Simulation summary

- Ti5Co4Au (P4/mmm): r2SCAN reflectance (450 nm) 52 %, reflectance (550 nm) 46 %, reflectance (633 nm) 45 %, reflectance (650 nm) 46 %
- ScHf2Zn3 (P4/mmm): r2SCAN reflectance (450 nm) 53 %, reflectance (550 nm) 55 %, reflectance (633 nm) 54 %, reflectance (650 nm) 54 %
- CaIn2Ga4 (Cmcm): r2SCAN reflectance (450 nm) 67 %, reflectance (550 nm) 68 %, reflectance (633 nm) 67 %, reflectance (650 nm) 66 %
- SrMgCu (P-62m): r2SCAN reflectance (450 nm) 53 %, reflectance (550 nm) 68 %, reflectance (633 nm) 73 %, reflectance (650 nm) 74 %
- YScZn (Pnma): r2SCAN reflectance (450 nm) 50 %, reflectance (550 nm) 50 %, reflectance (633 nm) 52 %, reflectance (650 nm) 53 %
- Mn2Al (Cmcm): r2SCAN reflectance (450 nm) 50 %, reflectance (550 nm) 53 %, reflectance (633 nm) 52 %, reflectance (650 nm) 52 %
- Sc3Pt2In3 (P-62m): r2SCAN reflectance (450 nm) 47 %, reflectance (550 nm) 56 %, reflectance (633 nm) 62 %, reflectance (650 nm) 63 %
- ScHfPd2Al4 (Amm2): r2SCAN reflectance (450 nm) 50 %, reflectance (550 nm) 54 %, reflectance (633 nm) 56 %, reflectance (650 nm) 57 %